Relaxed structures from a DFT study of Ni(C2H4)Cl adsorbed on Al-terminated Ni2Al3(10-11)

They can include metastable forms and reference structures, such as a clean host or a free molecule. Learned potentials proposed many of the starting structures, and made any amorphous part.

A slab (Al60C2ClH4Ni31), relaxed in rev-vdW-DF2 with the first 50 atoms held:
98
Lattice="11.7163 0 0 -5.5533 10.3166 0 0 0 25" pbc="T T F"
Al 5.361 1.13 6
Al 1.908 3.193 6
Al -1.546 5.256 6
Al 6.716 7.32 6
Al 3.262 9.383 6
Al 2.685 0.572 6.107
Al 8.154 1.882 6.054
Al -0.769 2.635 6.107
Al 4.7 3.946 6.054
Al 7.493 4.698 6.107
Al 1.246 6.009 6.054
Al 4.039 6.762 6.107
Al -2.208 8.072 6.054
Al 0.585 8.825 6.107
Al 6.055 10.136 6.054
Ni 9.837 0.777 7.418
Ni 6.383 2.841 7.418
Ni 2.929 4.904 7.418
Ni -0.524 6.967 7.418
Ni -3.978 9.031 7.418
Ni 7.162 0.221 7.528
Ni 3.708 2.284 7.528
Ni 0.254 4.348 7.528
Ni -3.2 6.411 7.528
Ni 5.063 8.474 7.528
Al 2.598 0.427 8.839
Al -0.856 2.49 8.839
Al 7.407 4.553 8.839
Al 3.953 6.617 8.839
Al 0.499 8.68 8.839
Al 5.391 1.179 8.892
Al 8.184 1.932 8.946
Al 1.937 3.243 8.892
Al 4.73 3.995 8.946
Al -1.517 5.306 8.892
Al 1.276 6.059 8.946
Al 6.746 7.369 8.892
Al -2.178 8.122 8.946
Al 3.292 9.433 8.892
Al 6.085 10.185 8.946
Ni 7.074 0.074 10.257
Ni 3.62 2.138 10.257
Ni 0.166 4.201 10.257
Ni -3.287 6.264 10.257
Ni 4.975 8.328 10.257
Ni 0.945 1.582 10.366
Ni 9.207 3.645 10.366
Ni 5.753 5.708 10.366
Ni 2.299 7.771 10.366
Ni -1.155 9.835 10.366
Al 8.108 1.808 11.643
Al 4.641 3.87 11.634
Al -2.246 7.996 11.65
Al 2.607 0.441 11.699
Al -0.838 2.527 11.722
Al 1.974 3.277 11.75
Al 7.411 4.565 11.697
Al 1.174 5.896 11.712
Al 0.498 8.683 11.69
Al 3.305 9.5 11.73
Al 6.001 10.033 11.699
Al 5.415 1.221 11.78
Al -1.505 5.36 11.769
Al 3.993 6.673 11.763
Al 6.801 7.406 11.762
Ni 2.202 7.588 13.127
Ni 0.829 1.414 13.213
Ni 9.089 3.481 13.194
Ni 2.935 5.001 13.243
Ni 5.645 5.51 13.18
Ni -1.254 9.66 13.205
Ni 9.922 0.861 13.251
Ni 6.451 2.929 13.281
Ni -0.454 7.055 13.302
Ni -3.919 9.155 13.273
Al 2.751 0.709 14.43
Al 8.022 1.553 14.402
Al 1.776 3.291 14.422
Al 4.489 3.653 14.37
Al 7.572 4.88 14.416
Al 6.542 7.419 14.415
Al -2.427 7.75 14.397
Al 0.705 8.933 14.394
Al 3.421 9.265 14.357
Al 5.378 1.117 14.488
Al -0.799 2.655 14.505
Al -1.44 5.213 14.454
Al 3.988 6.609 14.662
Al 6.019 10.057 14.708
Al 1.222 6.012 14.798
Ni 4.895 8.305 15.926
C 1.934 6.513 16.656
C 3.479 6.577 16.69
H 1.514 7.51 16.884
H 3.918 5.608 16.987
Cl 5.897 10.095 17.038
H 1.55 5.828 17.432
H 3.838 7.288 17.472

A slab (Al60C2ClH4Ni31), relaxed in rev-vdW-DF2 with the first 50 atoms held:
98
Lattice="11.7163 0 0 -5.5533 10.3166 0 0 0 25" pbc="T T F"
Al 5.361 1.13 6
Al 1.908 3.193 6
Al -1.546 5.256 6
Al 6.716 7.32 6
Al 3.262 9.383 6
Al 2.685 0.572 6.107
Al 8.154 1.882 6.054
Al -0.769 2.635 6.107
Al 4.7 3.946 6.054
Al 7.493 4.698 6.107
Al 1.246 6.009 6.054
Al 4.039 6.762 6.107
Al -2.208 8.072 6.054
Al 0.585 8.825 6.107
Al 6.055 10.136 6.054
Ni 9.837 0.777 7.418
Ni 6.383 2.841 7.418
Ni 2.929 4.904 7.418
Ni -0.524 6.967 7.418
Ni -3.978 9.031 7.418
Ni 7.162 0.221 7.528
Ni 3.708 2.284 7.528
Ni 0.254 4.348 7.528
Ni -3.2 6.411 7.528
Ni 5.063 8.474 7.528
Al 2.598 0.427 8.839
Al -0.856 2.49 8.839
Al 7.407 4.553 8.839
Al 3.953 6.617 8.839
Al 0.499 8.68 8.839
Al 5.391 1.179 8.892
Al 8.184 1.932 8.946
Al 1.937 3.243 8.892
Al 4.73 3.995 8.946
Al -1.517 5.306 8.892
Al 1.276 6.059 8.946
Al 6.746 7.369 8.892
Al -2.178 8.122 8.946
Al 3.292 9.433 8.892
Al 6.085 10.185 8.946
Ni 7.074 0.074 10.257
Ni 3.62 2.138 10.257
Ni 0.166 4.201 10.257
Ni -3.287 6.264 10.257
Ni 4.975 8.328 10.257
Ni 0.945 1.582 10.366
Ni 9.207 3.645 10.366
Ni 5.753 5.708 10.366
Ni 2.299 7.771 10.366
Ni -1.155 9.835 10.366
Al 8.101 1.798 11.638
Al 4.652 3.859 11.638
Al 1.194 5.928 11.635
Al 6.009 10.051 11.633
Al 2.612 0.45 11.707
Al -0.849 2.506 11.705
Al 3.964 6.63 11.705
Al -2.265 7.977 11.663
Al 0.513 8.703 11.709
Al 5.415 1.218 11.758
Al 1.959 3.284 11.768
Al 7.437 4.604 11.75
Al -1.484 5.327 11.806
Al 6.749 7.407 11.81
Al 3.318 9.471 11.768
Ni 0.825 1.404 13.192
Ni 6.43 2.917 13.234
Ni 9.084 3.453 13.188
Ni 5.644 5.509 13.19
Ni -0.466 7.063 13.233
Ni 2.202 7.582 13.191
Ni -3.921 9.129 13.231
Ni -1.262 9.655 13.215
Ni 9.893 0.849 13.265
Ni 2.967 4.988 13.267
Al 8.002 1.618 14.418
Al -0.747 2.729 14.442
Al 4.54 3.684 14.418
Al 1.048 5.734 14.404
Al 4.116 6.829 14.442
Al 5.904 9.827 14.402
Al 2.705 0.634 14.468
Al 5.356 1.118 14.461
Al 1.885 3.18 14.469
Al -1.619 5.276 14.536
Al 6.773 7.264 14.546
Al -2.332 7.868 14.492
Al 0.629 8.868 14.471
Al 3.259 9.358 14.468
Al 7.459 4.641 14.632
Ni -3.218 6.354 15.983
Cl 7.222 4.272 16.857
H -1.113 7.149 17.443
H -3.214 8.527 17.549
C -2.076 6.684 17.67
C -3.242 7.449 17.728
H -2.024 5.707 18.158
H 7.592 7.082 18.258

A slab (Al60C2ClH4Ni31), relaxed in rev-vdW-DF2 with the first 50 atoms held:
98
Lattice="11.7163 0 0 -5.5533 10.3166 0 0 0 25" pbc="T T F"
Al 5.361 1.13 6
Al 1.908 3.193 6
Al -1.546 5.256 6
Al 6.716 7.32 6
Al 3.262 9.383 6
Al 2.685 0.572 6.107
Al 8.154 1.882 6.054
Al -0.769 2.635 6.107
Al 4.7 3.946 6.054
Al 7.493 4.698 6.107
Al 1.246 6.009 6.054
Al 4.039 6.762 6.107
Al -2.208 8.072 6.054
Al 0.585 8.825 6.107
Al 6.055 10.136 6.054
Ni 9.837 0.777 7.418
Ni 6.383 2.841 7.418
Ni 2.929 4.904 7.418
Ni -0.524 6.967 7.418
Ni -3.978 9.031 7.418
Ni 7.162 0.221 7.528
Ni 3.708 2.284 7.528
Ni 0.254 4.348 7.528
Ni -3.2 6.411 7.528
Ni 5.063 8.474 7.528
Al 2.598 0.427 8.839
Al -0.856 2.49 8.839
Al 7.407 4.553 8.839
Al 3.953 6.617 8.839
Al 0.499 8.68 8.839
Al 5.391 1.179 8.892
Al 8.184 1.932 8.946
Al 1.937 3.243 8.892
Al 4.73 3.995 8.946
Al -1.517 5.306 8.892
Al 1.276 6.059 8.946
Al 6.746 7.369 8.892
Al -2.178 8.122 8.946
Al 3.292 9.433 8.892
Al 6.085 10.185 8.946
Ni 7.074 0.074 10.257
Ni 3.62 2.138 10.257
Ni 0.166 4.201 10.257
Ni -3.287 6.264 10.257
Ni 4.975 8.328 10.257
Ni 0.945 1.582 10.366
Ni 9.207 3.645 10.366
Ni 5.753 5.708 10.366
Ni 2.299 7.771 10.366
Ni -1.155 9.835 10.366
Al 8.099 1.803 11.641
Al 1.203 5.923 11.641
Al -2.259 7.987 11.635
Al 6.004 10.05 11.635
Al 2.619 0.461 11.726
Al -0.844 2.511 11.71
Al 4.64 3.845 11.682
Al 7.417 4.567 11.704
Al 3.96 6.632 11.704
Al 0.512 8.7 11.71
Al 5.427 1.212 11.777
Al 1.949 3.29 11.777
Al -1.493 5.345 11.769
Al 6.768 7.407 11.77
Al 3.315 9.472 11.769
Ni 0.836 1.386 13.185
Ni 9.11 3.456 13.198
Ni 5.647 5.53 13.196
Ni 2.178 7.596 13.198
Ni -1.275 9.646 13.185
Ni 9.869 0.871 13.267
Ni 6.417 2.946 13.264
Ni 3.007 4.984 13.264
Ni -0.457 7.039 13.267
Ni -3.935 9.103 13.272
Al 7.947 1.62 14.41
Al 1.113 5.702 14.41
Al -2.367 7.769 14.397
Al 5.864 9.852 14.398
Al 2.673 0.551 14.518
Al 5.268 1.171 14.471
Al -0.688 2.696 14.462
Al 1.989 3.13 14.471
Al 7.552 4.76 14.454
Al -1.527 5.219 14.472
Al 4.065 6.843 14.454
Al 6.701 7.295 14.48
Al 0.601 8.925 14.462
Al 3.219 9.383 14.472
Al 4.624 3.818 14.62
Ni 3.571 2.054 16.103
Cl 4.683 3.916 16.913
H 1.545 0.468 16.975
H -2.427 9.832 16.966
C 2.634 0.486 17.097
C 3.202 1.42 17.975
H 4.169 1.225 18.445
H 2.583 2.181 18.456

A slab (Al60C2ClH4Ni31), relaxed in rev-vdW-DF2 with the first 50 atoms held:
98
Lattice="11.7163 0 0 -5.5533 10.3166 0 0 0 25" pbc="T T F"
Al 5.361 1.13 6
Al 1.908 3.193 6
Al -1.546 5.256 6
Al 6.716 7.32 6
Al 3.262 9.383 6
Al 2.685 0.572 6.107
Al 8.154 1.882 6.054
Al -0.769 2.635 6.107
Al 4.7 3.946 6.054
Al 7.493 4.698 6.107
Al 1.246 6.009 6.054
Al 4.039 6.762 6.107
Al -2.208 8.072 6.054
Al 0.585 8.825 6.107
Al 6.055 10.136 6.054
Ni 9.837 0.777 7.418
Ni 6.383 2.841 7.418
Ni 2.929 4.904 7.418
Ni -0.524 6.967 7.418
Ni -3.978 9.031 7.418
Ni 7.162 0.221 7.528
Ni 3.708 2.284 7.528
Ni 0.254 4.348 7.528
Ni -3.2 6.411 7.528
Ni 5.063 8.474 7.528
Al 2.598 0.427 8.839
Al -0.856 2.49 8.839
Al 7.407 4.553 8.839
Al 3.953 6.617 8.839
Al 0.499 8.68 8.839
Al 5.391 1.179 8.892
Al 8.184 1.932 8.946
Al 1.937 3.243 8.892
Al 4.73 3.995 8.946
Al -1.517 5.306 8.892
Al 1.276 6.059 8.946
Al 6.746 7.369 8.892
Al -2.178 8.122 8.946
Al 3.292 9.433 8.892
Al 6.085 10.185 8.946
Ni 7.074 0.074 10.257
Ni 3.62 2.138 10.257
Ni 0.166 4.201 10.257
Ni -3.287 6.264 10.257
Ni 4.975 8.328 10.257
Ni 0.945 1.582 10.366
Ni 9.207 3.645 10.366
Ni 5.753 5.708 10.366
Ni 2.299 7.771 10.366
Ni -1.155 9.835 10.366
Al 8.105 1.8 11.639
Al 4.647 3.864 11.636
Al 1.2 5.923 11.635
Al -2.257 7.99 11.639
Al 2.611 0.446 11.706
Al -0.845 2.511 11.706
Al 7.415 4.575 11.711
Al 3.979 6.66 11.74
Al 0.514 8.698 11.712
Al 5.999 10.042 11.666
Al 5.414 1.22 11.768
Al 1.958 3.278 11.766
Al -1.492 5.346 11.769
Al 6.782 7.402 11.774
Al 3.303 9.481 11.774
Ni 9.901 0.866 13.246
Ni 0.835 1.397 13.222
Ni 9.084 3.47 13.193
Ni 2.971 4.973 13.242
Ni 5.623 5.523 13.204
Ni 2.198 7.569 13.204
Ni -3.93 9.129 13.245
Ni -1.25 9.644 13.193
Ni 6.445 2.913 13.269
Ni -0.49 7.056 13.269
Al 8.016 1.58 14.414
Al 4.537 3.65 14.402
Al 1.063 5.724 14.401
Al -2.409 7.807 14.414
Al 2.748 0.633 14.456
Al 5.378 1.092 14.472
Al -0.745 2.72 14.456
Al 1.897 3.175 14.477
Al 7.507 4.793 14.461
Al -1.588 5.254 14.472
Al 6.628 7.353 14.469
Al 0.662 8.882 14.46
Al 3.333 9.322 14.467
Al 5.944 9.948 14.521
Al 4.001 6.697 14.593
Ni 5.032 8.426 16.091
H 11.066 0.651 16.945
Cl 3.914 6.56 16.885
H -4.644 9.978 16.986
C 5.981 9.986 17.091
C 5.377 9.071 17.963
H 4.404 9.287 18.412
H 5.972 8.303 18.463

A slab (Al60C2ClH4Ni31), relaxed in rev-vdW-DF2 with the first 50 atoms held:
98
Lattice="11.7163 0 0 -5.5533 10.3166 0 0 0 25" pbc="T T F"
Al 5.361 1.13 6
Al 1.908 3.193 6
Al -1.546 5.256 6
Al 6.716 7.32 6
Al 3.262 9.383 6
Al 2.685 0.572 6.107
Al 8.154 1.882 6.054
Al -0.769 2.635 6.107
Al 4.7 3.946 6.054
Al 7.493 4.698 6.107
Al 1.246 6.009 6.054
Al 4.039 6.762 6.107
Al -2.208 8.072 6.054
Al 0.585 8.825 6.107
Al 6.055 10.136 6.054
Ni 9.837 0.777 7.418
Ni 6.383 2.841 7.418
Ni 2.929 4.904 7.418
Ni -0.524 6.967 7.418
Ni -3.978 9.031 7.418
Ni 7.162 0.221 7.528
Ni 3.708 2.284 7.528
Ni 0.254 4.348 7.528
Ni -3.2 6.411 7.528
Ni 5.063 8.474 7.528
Al 2.598 0.427 8.839
Al -0.856 2.49 8.839
Al 7.407 4.553 8.839
Al 3.953 6.617 8.839
Al 0.499 8.68 8.839
Al 5.391 1.179 8.892
Al 8.184 1.932 8.946
Al 1.937 3.243 8.892
Al 4.73 3.995 8.946
Al -1.517 5.306 8.892
Al 1.276 6.059 8.946
Al 6.746 7.369 8.892
Al -2.178 8.122 8.946
Al 3.292 9.433 8.892
Al 6.085 10.185 8.946
Ni 7.074 0.074 10.257
Ni 3.62 2.138 10.257
Ni 0.166 4.201 10.257
Ni -3.287 6.264 10.257
Ni 4.975 8.328 10.257
Ni 0.945 1.582 10.366
Ni 9.207 3.645 10.366
Ni 5.753 5.708 10.366
Ni 2.299 7.771 10.366
Ni -1.155 9.835 10.366
Al 8.108 1.8 11.645
Al 1.211 5.925 11.646
Al -2.257 7.991 11.627
Al 2.62 0.47 11.715
Al -0.85 2.498 11.703
Al 1.945 3.291 11.747
Al 4.629 3.831 11.703
Al 7.41 4.549 11.678
Al 0.505 8.685 11.691
Al 5.99 10.041 11.682
Al 5.432 1.216 11.761
Al -1.49 5.348 11.767
Al 3.975 6.667 11.751
Al 6.777 7.401 11.776
Al 3.306 9.476 11.809
Ni 5.647 5.531 13.109
Ni 0.844 1.389 13.209
Ni 9.105 3.479 13.186
Ni 3.003 4.95 13.241
Ni 2.194 7.606 13.229
Ni -3.917 9.127 13.207
Ni -1.264 9.656 13.162
Ni 9.886 0.874 13.278
Ni 6.41 2.951 13.275
Ni -0.474 7.054 13.267
Al 5.281 1.186 14.442
Al 7.97 1.618 14.395
Al -0.701 2.713 14.446
Al 2.027 3.123 14.419
Al 7.53 4.818 14.394
Al 1.106 5.707 14.397
Al -2.4 7.807 14.393
Al 0.629 8.951 14.413
Al 2.701 0.552 14.504
Al -1.546 5.246 14.467
Al 6.633 7.349 14.473
Al 5.951 9.928 14.545
Al 3.988 6.651 14.597
Al 3.296 9.376 14.609
Al 4.702 3.914 14.765
Ni 4.981 8.232 15.915
C 4.824 4.785 16.61
C 4.241 6.218 16.655
H 5.898 4.809 16.869
H 3.193 6.22 17.006
Cl 3.322 9.437 16.977
H 4.339 4.15 17.372
H 4.78 6.833 17.417
